Simulation summary

Calculations on R-3m Bi(01-12) on 4H SiC(11-20) with r2SCAN+rVV10 with HSE06 band edges (remark: this method failed a lab check: a barrier's change between two metals on one substrate) yield an electron barrier of 1.61 eV and a hole barrier of 1.53 eV.
Calculations on the c-BN(110)/Ca interface with r²SCAN yield an interface energy of 2.45 J/m².
Calculations on I-43d Y2C3(100) on P42/nmc HfO2(001) with r2SCAN+rVV10 with HSE06 band edges (remark: this method failed a lab check: a barrier's change between two metals on one substrate) yield an electron barrier of 0.85 eV and a hole barrier of 5.46 eV.
With r2SCAN+rVV10 with dielectric-dependent hybrid r2SCAN band edges, we obtain for ZnSnSb₂(100) on CuAlTe₂(001), coincidence cell 2 (remark: not checked against measurements) a valence offset (film less substrate) of 0.38 eV and a conduction offset (film less substrate) of -1.54 eV.
With a dielectric-dependent hybrid + spin-orbit coupling, we obtain for a KNbO₃/BiInO₃ heterostructure, coherently strained to (001)-oriented BiInO₃ (remark: this method failed a lab check: barrier for electrons) an electron barrier from the first layer into the second of 0.952 eV.
Calculations on a RuB₂(110)/Sb₂Se₃(101) stack with r2SCAN+rVV10 with HSE06 band edges (remark: this method failed a lab check: a barrier's change between two metals on one substrate) yield an electron barrier of 0.74 eV and a hole barrier of 0.60 eV.
Calculations on a Pd(100)/MgO(100) stack with r2SCAN+rVV10 with HSE06 band edges (remark: this method failed a lab check: a barrier's change between two metals on one substrate) yield an electron barrier of 3.92 eV and a hole barrier of 2.78 eV.
With r2SCAN+rVV10, we obtain for Pnma P2O5(100) on I4/mmm Ca4Sb2O(001) a work of separation of 0.33 J/m², a shortest distance across of 2.39 Å and an interface dipole of -0.35 eV.
Calculations on ZrS₂(0001) on GeSe(100) with r2SCAN+rVV10 with HSE06 band edges yield a valence offset (film less substrate) of -1.14 eV and a conduction offset (film less substrate) of -0.80 eV.
With r²SCAN, we obtain for AlCd on amorphous Al2O3 (remark: a learned potential made the glass; this method failed a lab check: effective work function on HfO₂) an effective work function of 3.680 eV.
Calculations on rhombohedral Al₂O₃(0001) on PbS(111) with r2SCAN+rVV10 with HSE06 band edges yield a valence offset (film less substrate) of -3.99 eV.
Calculations on CoAl(110) on LaAlO3(11−20) (rhombohedral perovskite structure) with r2SCAN+rVV10 (remark: this method failed a lab check: a work of adhesion's change between two substrates) yield a work of separation of 1.41 J/m², a work of adhesion (at most twice the metal's surface energy) of 1.41 J/m² and a contact angle of 118 degrees.
With a dielectric-dependent hybrid + spin-orbit coupling, we obtain for PbZr0.75Hf0.25O3/LaInO3 on LaInO3(001) (remark: this method failed a lab check: barrier for electrons) an electron barrier from the first layer into the second of 0.597 eV.
With r2SCAN+rVV10, we obtain for monolayer PtSe2 on TiTe2 a unrelaxed work of separation of 0.292 J/m², a spacing of 3.354 Å, a work function of the contact of 5.025 eV and a change of vacuum level on adding the sheet of 0.001 eV.
With r2SCAN+rVV10, we obtain for a RbLuO₂(0001)/BaMg₂As₂(0001) stack a work of separation of 0.18 J/m², a shortest distance across of 3.47 Å and an interface dipole of -1.24 eV.
Calculations on P-6m2 NbN(10-10) on I4/mmm CaO2(001) with r2SCAN+rVV10 with HSE06 band edges (remark: this method failed a lab check: a barrier's change between two metals on one substrate) yield an electron barrier of 3.91 eV and a hole barrier of 1.20 eV.